First-principles data

Q: What does RPBE give for an O vacancy near the interface of SiO2 on the polar faces of 4H-SiC (3.5 Å into the amorphous SiO2 from interface 1, the Si face, (0001), of 4H-SiC against SiO2, total charge 0, reaction: Si-Si + NH3 → Si-NH2 + H-Si) (remark: one path at one site in one model; the bonds that change differ from those named; more than one step, with one saddle converged; not checked against measurements)?
A: The energy of the transition state relative to the neutral site alone and NH3 in the gas is 4.00 eV.